GFN1-xTB (tight binding) predicts that B7NP6 (#119) has a mean electron mass of 0.45 m_e. SCAN+rVV10 predicts that Cu2ZnZrSe4 (#121) has a mean electron mass of 0.62 m_e. GGA-PBEsol predicts that LaTlSe2 (R-3m) has a mean electron mass of 1.02 m_e. r²SCAN predicts that In3Al2P3As2 (#160) (at p = 4 GPa) has a mean electron mass of 0.36 m_e. r²SCAN gives IrAsTe (#29) a mean electron mass of 0.83 m_e. r²SCAN predicts that moganite (SiO2) (C2/c) (+1.5% shear strain between [010] and [001]) has a mean electron mass of 0.50 m_e. In the lab, SiO2 (amorphous) shows an electron mass of 0.5 m_e (film, tunnelling effective mass, thermally grown thin oxide, Fowler-Nordheim tunnelling). PBEsol+D3(BJ) predicts that SnF4 (C2/c) has a mean electron mass of 0.42 m_e. HSE gives Cs2GeCl5Br (I4mm) (+3% uniaxial strain along [001]) a mean electron mass of 0.67 m_e. r²SCAN predicts that Na3MoO4 (#121) has a mean electron mass of 2.55 m_e. GGA-PBEsol gives Au3TaS3Te (#160) a mean electron mass of 0.23 m_e. r²SCAN-L gives SrZrTi2O7 (#5) a mean electron mass of 2.08 m_e. DFT-LDA predicts that SiP2O6F2 (#147) ((0001)-plane biaxial strain: -1.5%) has a mean electron mass of 0.89 m_e. DFT-LDA predicts that Cs2InH5 (P4/mmm) has a mean electron mass of 0.38 m_e. HSE12 predicts that ordered MgTe0.2Se0.8 (#71) (remark: doubtful) has a mean electron mass of 0.28 m_e. HSE predicts that Sr3WO6 (C2/m) (-1% biaxial strain in the (010) plane) has a mean electron mass of 0.92 m_e. rMS-RPBEl predicts that CB4Cl6O (R3m) (+4.5% shear strain between [0001] and [11-20]) (remark: doubtful: the result may have an error that comes from the set-up or the analysis) has a mean electron mass of 3.37 m_e. r²SCAN predicts that C5Cl3MnO5Sn (#14) ((001)-plane biaxial strain: -1%) has a mean electron mass of 1.89 m_e. DFT-LDA gives RbKNaAs (#186) (remark: doubtful: the gap is so narrow that the bands may be inverted) a mean electron mass of 0.09 m_e. GGA-PBEsol predicts that ScIn5B2N8 (#156) (remark: doubtful: the gap is so narrow that the bands may be inverted) has a mean electron mass of 0.08 m_e. GFN1-xTB (tight binding) gives SnGeSi4N8 (Pm) (-1% uniaxial strain along [100]) a mean electron mass of 1.55 m_e. r²SCAN gives HfGeO4 (#115) a mean electron mass of 0.29 m_e. GGA-PBEsol gives Cd2Zn2SeTe3 (P-4m2) a mean electron mass of 0.06 m_e. r²SCAN+D3(BJ) gives Ca2TeCl2 (P-3m1) a mean electron mass of 0.54 m_e. PBEsol+D3(BJ) predicts that GaAl5SbAs5 (Pmm2) (+1.5% shear strain between [100] and [010]) has a mean electron mass of 0.19 m_e. r²SCAN+rVV10 predicts that SnZnS2 (#186) has a mean electron mass of 0.48 m_e. r²SCAN gives monoclinic Ga2S3 (#9) ((001)-plane biaxial strain: +3.6%) a mean electron mass of 0.30 m_e. r²SCAN+rVV10 gives naphthalene (C10H8) (at p = 1.5 GPa) a mean electron mass of 2.56 m_e. TASK gives Cd2HfZrN4 (#10) (remark: doubtful) a mean electron mass of 0.82 m_e. DFT-LDA gives C6Cl4O2 (#14) (at p = 3 GPa) (remark: doubtful) a mean electron mass of 2.64 m_e. GGA-PBEsol gives Sc2In2P3F3 (#5) (uniaxial [010] strain of +3%) a mean electron mass of 0.23 m_e. r²SCAN predicts that ordered Al1.5Ga0.5Se3 (#8) ((001)-plane biaxial strain: +1.5%) has a mean electron mass of 0.44 m_e. HSE06+D3(BJ) predicts that C2H4N2S2 (#14) (at p = 3 GPa) (remark: doubtful) has a mean electron mass of 1.69 m_e.